DFT results

hexafluoroacetylacetone (enol) adsorbed on bare α-quartz SiO2(0001), closed by siloxane bridges, coverage 0.70 per nm², intact by ωB97M-V//r²SCAN+rVV10 (remark: not checked against measurements) -> adsorption energy (negative if bound) -0.60 eV